PBEsol ΔSCF on r²SCAN+rVV10 geometries gives a surface Cu atom (bonded to 8 Cu, and to As of the adsorbate; 0.1 Å above the adsorbate-free surface's top heavy atom) beside intact adsorbed AsH3 on bare Cu(100) (coverage 0.99 per nm²) (remark: its lab check passed, but had no case like this) a Cu 2p3/2 binding energy (referenced to the Fermi level, calibrated to one measured line) of 932.85 eV and a Cu 2p3/2 core-level shift with respect to the substrate line of 0.04 eV.